The (100) face of WPt2 (Cmcm) was studied in DFT-r2SCAN, where its work function equals 5.46 eV.
Within DFT-r2SCAN, the (11-20) surface of Zr3Ta2Ga3C (P63/mcm) is found to have a work function of 4.40 eV.